compound, symmetry, case, method, remark, DOS at EF [states/(eV atom)]
TaP, I41md, "free-standing 0.6 nm diameter [100] nanowire, 6 atoms per repeat, as Ta3P3", r²SCAN, -, 0.621
cubic Ru-Al compound RuAl, Pm-3m, "C atoms randomly occupying interstitial sites, c = 6.1/100 per lattice site", LDA on PBEsol geometries, -, 0.56
Ni2Si, Pnma, "randomly placed Ni atoms on Si sites, 12.0 per 100 lattice sites, or 36% of the Si sites", GGA-PBEsol, "a cell changed shape, which a film might not allow", 0.84
tetragonal WSi2 (tungsten silicide), I4/mmm, "unsupported nanowire of diameter 1.26 nm with its axis along [100], made, 30 atoms per unit cell, composition W10Si20", RPBE on rescaled r2SCAN geometries, -, 0.516